First-principles data

[HSE06@PBE] AlYO3 (P3m1), (11-20) slab, 5.0-Å-thick slab: ionization potential = 7.34 eV
[PBE] α-cristobalite-like CO2 (P41212), (100) surface, 8.0 Å film: ionization potential = 7.69 eV
[HSE06+D4] γ-GaSe (R3m), sheet, 2 layers: ionization potential = 5.97 eV [experiment: GaSe (phase not stated): ionisation energy = 5.4 eV]
[rVV10] Hf2S3Se (Cm), atomically thin sheet, layer count 1: ionization potential = 6.05 eV
[revPBE] alpha-PbO2-type GeO2, (100) slab, 4.4-Å-thick slab: ionization potential = 7.89 eV
[PBEsol] SnPtS4 (C2/m), sheet, 1 layer: ionization potential = 6.25 eV
[PBE] SiSn (F-43m), (110) surface, 8.6 Å film, hydrogen-capped: ionization potential = 4.62 eV
[AM05] In2GaAl2As5 (R3m), (11-20) slab, 4.1-Å-thick slab: ionization potential = 5.21 eV
[revPBE] ilmenite-type CdTiO3, (10-11) slab, 13.0-Å-thick slab: ionization potential = 5.75 eV
[HSE06] Sn4S5Se3 (Pm), atomically thin sheet, layer count 1 (remark: doubtful): ionization potential = 6.66 eV
[PBE0@PBE] Bi2Te2S (R-3m), atomically thin sheet, layer count 1: ionization potential = 6.13 eV
[r2SCAN+D3(BJ)] 2H-WSSe (P63mc), sheet, 2 layers (remark: doubtful): ionization potential = 5.84 eV
[HSE06@PBE] Ga3PAs2 (Imm2), (100) slab, 4.0-Å-thick slab: ionization potential = 5.73 eV
[PBE+D3] GeSiO4 (Pmn21), (100) slab, 8.3-Å-thick slab: ionization potential = 6.82 eV
[PBE+SOC] Cd2AsPO6, atomically thin sheet (remark: doubtful): ionization potential = 7.46 eV
[HSE06] WMoSe3Te, atomically thin sheet (remark: doubtful): ionization potential = 5.67 eV